Simulation summary

reaction HCN* → CH* + N* on Al-terminated D023-ZrAl3(110) / optB88-vdW//rev-vdW-DF2 (remark: not checked against measurements) / ΔE_rxn (species adsorbed separately) -0.99 eV